With DFT-r2SCAN, we obtain for a (100)-oriented film of BaZn₂InSn (thickness ≈ 9 Å, indices referred to the ordered cell, Ag substituted for the outermost In) a density of states within about 0.2 eV of the Fermi level of 0.403 states/eV per atom.

Calculations on Mn₂FeB₂ (space group #127) with DFT (LDA) yield a magnetic moment of 0.7 μB per atom.